DFT results

Calculations on an O atom (bonded to 2 In and 1 Zn at 1.90 to 2.03 Å) in a-InGaZnO₄ (low density, 4.75 g/cc) (quenched sample no. 2, free of defects) with HSE06 on r²SCAN geometries (remark: such values missed their lab check; a learned potential made the glass) yield an oxygen-17 quadrupolar coupling C_Q of 5.66 MHz.